Calculated properties

Sc₂WB₆ (space group No. 55), (2 3 1) face / r2SCAN meta-GGA / vacuum work function: 4.12 eV
Hf₆Sn₂O (space group No. 225), (1 1 1) face / r2SCAN meta-GGA / vacuum work function: 4.18 eV
Hf3CuBe2Ge3 (space group P-62m), (30-32) surface / r2SCAN meta-GGA / vacuum work function: 4.31 eV
YZn₃ (space group No. 62), (0 0 1) face / r2SCAN meta-GGA / vacuum work function: 3.21 eV
Sr₂CaGa₈ (space group No. 71), (1 0 0) face / r2SCAN meta-GGA / vacuum work function: 3.56 eV
NdZrCrB₆ (space group No. 55), (2 3 1) face / r2SCAN meta-GGA / vacuum work function: 3.74 eV
Mo₄N₂H (space group No. 164), (01-11) face / r2SCAN meta-GGA / vacuum work function: 4.32 eV
BaAl₂Ge₂ (space group No. 139), (1 0 5) face / r2SCAN meta-GGA / vacuum work function: 3.17 eV
PrRu₄B₄ (space group No. 86), (1 1 0) face / r2SCAN meta-GGA / vacuum work function: 2.95 eV
RhSn (space group No. 62), (0 1 1) face / r2SCAN meta-GGA / vacuum work function: 4.25 eV
Y₄P₂S (space group No. 166), (0001) face / r2SCAN meta-GGA / vacuum work function: 3.36 eV
Ba₃Ag₄Ga₄ (space group No. 71), (1 0 7) face / r2SCAN meta-GGA / vacuum work function: 3.20 eV
KBa₂Sb₂O₇ (space group No. 139), (0 0 1) face / r2SCAN meta-GGA / vacuum work function: 1.38 eV
Hf2ReB2 (space group P4/mbm), (211) surface / DFT (PBEsol) / vacuum work function: 4.10 eV
BaAg₂ (space group No. 191), (11-22) face / r2SCAN meta-GGA / vacuum work function: 2.64 eV
Cs₂Au₃ (space group No. 71), (1 0 5) face / r²SCAN+rVV10 / vacuum work function: 2.64 eV
Nb₆Si₅ (space group No. 72), (0 3 1) face / r2SCAN meta-GGA / vacuum work function: 4.02 eV
HgP₂ (space group No. 98), (1 0 0) face / r²SCAN+rVV10 / vacuum work function: 5.25 eV
CoNiBe₂ (space group No. 123), (2 1 1) face, spin polarization neglected / r2SCAN meta-GGA / vacuum work function: 4.81 eV
Sc₃Os₃BeGe₂ (space group No. 189), (10-11) face / r2SCAN meta-GGA / vacuum work function: 3.85 eV
TiSeS (space group No. 216), (1 0 0) face / r²SCAN+rVV10 / vacuum work function: 5.83 eV
ZnAl₆Si₂ (space group No. 12), (0 1 0) face / r²SCAN+rVV10 / vacuum work function: 4.33 eV
LiGe (space group No. 141), (1 1 2) face / r2SCAN meta-GGA / vacuum work function: 3.53 eV
Ti₂ReC₃ (space group No. 194), (10-14) face / r2SCAN meta-GGA / vacuum work function: 3.47 eV
Ir₂Pt₆BeSi₃ (space group No. 65), (0 1 0) face / r2SCAN meta-GGA / vacuum work function: 5.09 eV
Pd₁₉Pt₂Au₆O₃₀ (space group No. 71), (1 0 0) face / r2SCAN meta-GGA / vacuum work function: 5.62 eV
Y2Sc4SiS5 (space group C2/m), (10-1) surface / DFT (PBEsol) / vacuum work function: 2.99 eV
NaPd₃Ge₂ (space group No. 191), (11-21) face / r2SCAN meta-GGA / vacuum work function: 4.59 eV
Sr₂AlRhO₆ (space group No. 186), (11-20) face / r2SCAN meta-GGA / vacuum work function: 5.64 eV
TaOsAs (space group No. 62), (1 0 1) face / r²SCAN+rVV10 / vacuum work function: 4.32 eV
ZrTaB4 (space group Immm), (101) surface / r2SCAN meta-GGA / vacuum work function: 3.54 eV
NaSc₃S₄ (space group No. 166), (01-15) face / r2SCAN meta-GGA / vacuum work function: 2.87 eV